{"formula": "hydroxylated monoclinic ZrO2(-111), with 4.5 bridging OH per nm²", "case": "recoil ejection of OH from the surface, 1.33 nm² cell, 0 K, initial velocity along the outward normal given to the whole OH unit, which is anchored by 2 O-Zr bonds and whose O sits 0.39 Å below the top atom", "xc": "RPBE on r2SCAN geometries", "remark": "not checked against measurements", "E_removal (neutral OH to infinite separation, unrelaxed) [eV]": 5.10}
{"formula": "polar orthorhombic (Pca21) ZrO2 with Al on 6.25% of the cation sites and compensating vacancies on 1.56% of the O sites", "case": "ε_biax = -1%, (111) film, one Zr30Al2O63 SQS, monodomain, axes: 1 long, 3 along P (P = 0 in fluorite)", "xc": "r2SCAN+rVV10", "remark": "the polar phase is strongly distorted", "clamped-ion elastic stiffness C33 [GPa]": 451}
{"formula": "amorphous In-Ga oxide (In:Ga = 1:5)", "case": "O atom (bonded to 3 Ga at 1.82 to 1.91 Å), defect-free, quenched sample 2", "xc": "LAK on r2SCAN geometries", "remark": "such values missed their lab check; a learned potential made the glass", "oxygen-17 quadrupolar coupling C_Q [MHz]": 6.20}
{"formula": "β-Si3N4(0001) substrate with reactive-site densities of 6.0 NH2/nm² and 6.0 NH/nm²", "case": "reaction N-H* + Zr(NEtMe)4 → N-Zr(NEtMe)3* + HNEtMe (first ligand exchange), in-plane supercell area 1.50 nm²", "xc": "HSE06-D3(BJ)//r2SCAN+rVV10", "remark": "r2SCAN+rVV10 missed its lab check on barriers", "transition-state energy relative to the adsorbed state [eV]": 0.77, "transition state energy with respect to the isolated reactants [eV]": -0.21, "backward barrier from the adsorbed products [eV]": 0.37}
{"formula": "dissociative ionization of gaseous GaBr by electron impact to form Ga⁺ + Br + 2 e⁻", "xc": "CCSD(T)//ωB97X-D3(BJ)", "remark": "not checked against measurements", "thermodynamic threshold energy at 0 K [eV]": 10.09}
{"formula": "the reaction CH3OH* + F* → CH3O* + HF* on Mo(110) precovered with 10.7 F per nm²", "case": "1.12 nm² cell", "xc": "rev-vdW-DF2", "remark": "this method missed its lab check on clean surfaces' barriers; an adsorbed state may be short-lived; the layer has a lower arrangement that the search missed", "reverse reaction barrier with respect to separately adsorbed products [eV]": 0.40}
{"formula": "a-InGaZnO4 cooled at a rate of 3 × 10¹² K/s", "case": "O atom (bonded to 1 In and 3 Zn; 3.03 Å from the defect) at an O vacancy holding one H (charge -1; as H on metal; the missing O was bonded to 2 In and 1 Zn; nearest metals Zn at 1.4 Å, Ga at 1.5 Å, In at 2.4 Å, Zn at 2.9 Å and Zn at 3.5 Å)", "xc": "HSE06 on r2SCAN geometries", "remark": "such values missed their lab check; a learned potential made the glass; metals trap two of the electrons, and in HSE06 such forms are almost never as stable as charge +1", "oxygen-17 quadrupolar coupling C_Q [MHz]": -2.71}
{"formula": "Si", "case": "Zn_Si–Sn_Si pair, charge -1, spin 1/2, about C3v symmetry, nucleus: Si with 4 Si at 2.35 to 2.36 Å, 5.99 Å from the atom with the most spin, mean of 3 alike", "xc": "DD-PBE0 on HSE06 geometries", "Voronoi spin population of the atom [electrons]": 0.013}